- δ-H₂Ti: GGA-PBEsol density of electronic states g(E) within roughly 0.2 eV on either side of the Fermi level 0.565 states/eV per atom, average electron speed at the Fermi level 1.924 10⁵ m/s, unscreened plasma energy averaged over polarisation directions 2.943 eV, ⟨ρλ⟩ (orientational average) 10.70 10⁻¹⁶ Ω m²
- rocksalt HfN (Fm-3m, cubic): GGA-PBE density of electronic states g(E) within roughly 0.2 eV on either side of the Fermi level 0.314 states/eV per atom, average electron speed at the Fermi level 10.59 10⁵ m/s
- CaPd2As2 (I4/mmm): rSCAN density of electronic states g(E) within roughly 0.2 eV on either side of the Fermi level 0.369 states/eV per atom
- MnP-type NiSi, at p = 20 GPa: r2SCAN meta-GGA density of electronic states g(E) within roughly 0.2 eV on either side of the Fermi level 0.215 states/eV per atom